crystal & space group & theory & result \\
\hline
Tl3Y3NpSe8 & R-3m & r2SCAN+rVV10 & net spin moment 0.00 μB per atom \\
sodium silver fluoride NaAg$_5$F$_8$ & C2 & r²SCAN & enthalpy of formation -1.49 eV/atom \\
Hf$_2$TiPt$_9$ intermetallic & P4/mmm & r²SCAN & average Bader charge of Hf 2.01 e; average Bader charge of Ti 1.70 e; average Bader charge of Pt -0.64 e \\
Rh₃DySi₂ & P6/mmm & r²SCAN & ρλ product along the least favorable axis 40.0 ×10⁻¹⁶ Ω m² \\
Mn$_2$SiB$_2$ & Cmmm & r²SCAN & imaginary part of the dielectric constant due to interband transitions at 0.5 eV 66; imaginary part of the dielectric constant due to interband transitions at 0.75 eV 52; imaginary part of the dielectric constant due to interband transitions at 1 eV 32; imaginary part of the dielectric constant due to interband transitions at 1.25 eV 25; imaginary part of the dielectric constant due to interband transitions at 1.5 eV 24; imaginary part of the dielectric constant due to interband transitions at 2 eV 20 \\
uranium manganese cobalt silicide U$_2$MnCo$_3$Si$_4$ & P$\bar{4}$m2 & r²SCAN & magnitude of the spin contribution to the uranium magnetic moment in the presence of SOC 1.55 μB; magnitude of the spin contribution to the manganese magnetic moment in the presence of SOC 2.91 μB; total spin magnetic moment with spin-orbit coupling 2.52 μB per formula unit \\
magnesium zirconium oxide MgZr$_3$O & Pm$\bar{3}$m & r²SCAN & elastic constant C$_{11}$ 140 GPa; elastic constant C$_{12}$ 115 GPa; elastic constant C$_{44}$ 37.5 GPa \\
strontium rhodium silver nitride Sr$_2$RhAgN & P4/mmm & r²SCAN & volume 22.2 Å³/atom \\